Computed values

tetragonal AgPdF4 (I4/mcm, no. 140) by DFT (r2SCAN) → imaginary dielectric function ε2 (interband only) at 0.5 eV 5.8, imaginary dielectric function ε2 (interband only) at 0.75 eV 8.6, imaginary dielectric function ε2 (interband only) at 1 eV 7.2, imaginary dielectric function ε2 (interband only) at 1.25 eV 2.6, imaginary dielectric function ε2 (interband only) at 1.5 eV 3.3, imaginary dielectric function ε2 (interband only) at 2 eV 4.2
orthorhombic Sr2NiCuGe4 (Amm2, no. 38) by DFT (r2SCAN) → imaginary dielectric function ε2 (interband only) at 0.5 eV 72, imaginary dielectric function ε2 (interband only) at 0.75 eV 38, imaginary dielectric function ε2 (interband only) at 1 eV 23, imaginary dielectric function ε2 (interband only) at 1.25 eV 14, imaginary dielectric function ε2 (interband only) at 1.5 eV 13, imaginary dielectric function ε2 (interband only) at 2 eV 12
rhombohedral SnBiAs2 (R3m, no. 160) by r2SCAN+rVV10 → imaginary dielectric function ε2 (interband only) at 3 eV 24, imaginary dielectric function ε2 (interband only) at 5 eV 7.3
tetragonal ZrIr2Si2 (P4/nmm, no. 129) by DFT (r2SCAN) → imaginary dielectric function ε2 (interband only) at 0.5 eV 50, imaginary dielectric function ε2 (interband only) at 0.75 eV 27, imaginary dielectric function ε2 (interband only) at 1 eV 17, imaginary dielectric function ε2 (interband only) at 1.25 eV 19, imaginary dielectric function ε2 (interband only) at 1.5 eV 19, imaginary dielectric function ε2 (interband only) at 2 eV 14
BaSr2Mg2In2 (R-3m) by DFT (r2SCAN) → imaginary dielectric function ε2 (interband only) at 0.5 eV 17, imaginary dielectric function ε2 (interband only) at 0.75 eV 19, imaginary dielectric function ε2 (interband only) at 1 eV 23, imaginary dielectric function ε2 (interband only) at 1.25 eV 26, imaginary dielectric function ε2 (interband only) at 1.5 eV 26, imaginary dielectric function ε2 (interband only) at 2 eV 17
Y6RuPd5 (Cmmm) by DFT (r2SCAN) → imaginary dielectric function ε2 (interband only) at 3 eV 6.9, imaginary dielectric function ε2 (interband only) at 5 eV 9.2
rhombohedral Ca3Ni2 (R-3, no. 148) by DFT (r2SCAN) → imaginary dielectric function ε2 (interband only) at 3 eV 7.7, imaginary dielectric function ε2 (interband only) at 5 eV 1.8
Y2Pd14B5 (I41/amd) by DFT (r2SCAN) → imaginary dielectric function ε2 (interband only) at 0.5 eV 88, imaginary dielectric function ε2 (interband only) at 0.75 eV 53, imaginary dielectric function ε2 (interband only) at 1 eV 32, imaginary dielectric function ε2 (interband only) at 1.25 eV 29, imaginary dielectric function ε2 (interband only) at 1.5 eV 26, imaginary dielectric function ε2 (interband only) at 2 eV 21
orthorhombic NiIrSn2 (Pnnm, no. 58) by DFT (r2SCAN) → imaginary dielectric function ε2 (interband only) at 0.5 eV 75, imaginary dielectric function ε2 (interband only) at 0.75 eV 31, imaginary dielectric function ε2 (interband only) at 1 eV 27, imaginary dielectric function ε2 (interband only) at 1.25 eV 23, imaginary dielectric function ε2 (interband only) at 1.5 eV 20, imaginary dielectric function ε2 (interband only) at 2 eV 13
Mg2ZrPd8 (C2/m) by DFT (r2SCAN) → imaginary dielectric function ε2 (interband only) at 0.5 eV 64, imaginary dielectric function ε2 (interband only) at 0.75 eV 44, imaginary dielectric function ε2 (interband only) at 1 eV 40, imaginary dielectric function ε2 (interband only) at 1.25 eV 35, imaginary dielectric function ε2 (interband only) at 1.5 eV 28, imaginary dielectric function ε2 (interband only) at 2 eV 23
Y6NiSe3S2 (C2/m) by DFT (r2SCAN) → imaginary dielectric function ε2 (interband only) at 3 eV 5.2, imaginary dielectric function ε2 (interband only) at 5 eV 5.9
rhombohedral Sc4NiPt2 (R-3m, no. 166) by DFT (r2SCAN) → imaginary dielectric function ε2 (interband only) at 0.5 eV 38, imaginary dielectric function ε2 (interband only) at 0.75 eV 36, imaginary dielectric function ε2 (interband only) at 1 eV 38, imaginary dielectric function ε2 (interband only) at 1.25 eV 26, imaginary dielectric function ε2 (interband only) at 1.5 eV 21, imaginary dielectric function ε2 (interband only) at 2 eV 9.5
orthorhombic Pt6Cu5Ga (Immm, no. 71) by DFT (r2SCAN) → imaginary dielectric function ε2 (interband only) at 3 eV 14, imaginary dielectric function ε2 (interband only) at 5 eV 5.4
orthorhombic MoP (molybdenum phosphide) (Pnma, no. 62) by DFT (r2SCAN) → imaginary dielectric function ε2 (interband only) at 0.5 eV 44, imaginary dielectric function ε2 (interband only) at 0.75 eV 38, imaginary dielectric function ε2 (interband only) at 1 eV 28, imaginary dielectric function ε2 (interband only) at 1.25 eV 29, imaginary dielectric function ε2 (interband only) at 1.5 eV 33, imaginary dielectric function ε2 (interband only) at 2 eV 22
orthorhombic Ba4Cu3Ag (Pmm2, no. 25) by DFT (r2SCAN) → imaginary dielectric function ε2 (interband only) at 0.5 eV 32, imaginary dielectric function ε2 (interband only) at 0.75 eV 37, imaginary dielectric function ε2 (interband only) at 1 eV 28, imaginary dielectric function ε2 (interband only) at 1.25 eV 19, imaginary dielectric function ε2 (interband only) at 1.5 eV 18, imaginary dielectric function ε2 (interband only) at 2 eV 9.1
tetragonal SrRhC2 (P4_1, no. 76) by DFT (r2SCAN) → imaginary dielectric function ε2 (interband only) at 0.5 eV 52, imaginary dielectric function ε2 (interband only) at 0.75 eV 18, imaginary dielectric function ε2 (interband only) at 1 eV 8.4, imaginary dielectric function ε2 (interband only) at 1.25 eV 7.1, imaginary dielectric function ε2 (interband only) at 1.5 eV 7.6, imaginary dielectric function ε2 (interband only) at 2 eV 7.7
BaInSn (Imm2) by DFT (r2SCAN) → imaginary dielectric function ε2 (interband only) at 3 eV 15, imaginary dielectric function ε2 (interband only) at 5 eV 5.4
tetragonal AgZn5Ga2 (I4/mmm, no. 139) by DFT (r2SCAN) → imaginary dielectric function ε2 (interband only) at 3 eV 8.3, imaginary dielectric function ε2 (interband only) at 5 eV 1.8
ZrNbSb (Pnma) by DFT (r2SCAN) → imaginary dielectric function ε2 (interband only) at 0.5 eV 63, imaginary dielectric function ε2 (interband only) at 0.75 eV 44, imaginary dielectric function ε2 (interband only) at 1 eV 32, imaginary dielectric function ε2 (interband only) at 1.25 eV 26, imaginary dielectric function ε2 (interband only) at 1.5 eV 26, imaginary dielectric function ε2 (interband only) at 2 eV 21
orthorhombic Mg6ZnBi (Amm2, no. 38) by DFT (r2SCAN) → imaginary dielectric function ε2 (interband only) at 0.5 eV 110, imaginary dielectric function ε2 (interband only) at 0.75 eV 115, imaginary dielectric function ε2 (interband only) at 1 eV 71, imaginary dielectric function ε2 (interband only) at 1.25 eV 57, imaginary dielectric function ε2 (interband only) at 1.5 eV 43, imaginary dielectric function ε2 (interband only) at 2 eV 24
tetragonal Cu2AgAu (P4/mmm, no. 123) by DFT (r2SCAN) → imaginary dielectric function ε2 (interband only) at 0.5 eV 37, imaginary dielectric function ε2 (interband only) at 0.75 eV 22, imaginary dielectric function ε2 (interband only) at 1 eV 9.0, imaginary dielectric function ε2 (interband only) at 1.25 eV 3.8, imaginary dielectric function ε2 (interband only) at 1.5 eV 1.9, imaginary dielectric function ε2 (interband only) at 2 eV 4.7
ScPt2In (Fm-3m) by DFT (r2SCAN) → imaginary dielectric function ε2 (interband only) at 0.5 eV 65, imaginary dielectric function ε2 (interband only) at 0.75 eV 63, imaginary dielectric function ε2 (interband only) at 1 eV 43, imaginary dielectric function ε2 (interband only) at 1.25 eV 15, imaginary dielectric function ε2 (interband only) at 1.5 eV 8.2, imaginary dielectric function ε2 (interband only) at 2 eV 4.5
SrAl (P63/mmc) by r2SCAN+rVV10 → imaginary dielectric function ε2 (interband only) at 3 eV 4.7, imaginary dielectric function ε2 (interband only) at 5 eV 3.7
orthorhombic FePt2 (Cmcm, no. 63) by DFT (r2SCAN) → imaginary dielectric function ε2 (interband only) at 0.5 eV 85, imaginary dielectric function ε2 (interband only) at 0.75 eV 49, imaginary dielectric function ε2 (interband only) at 1 eV 42, imaginary dielectric function ε2 (interband only) at 1.25 eV 39, imaginary dielectric function ε2 (interband only) at 1.5 eV 38, imaginary dielectric function ε2 (interband only) at 2 eV 32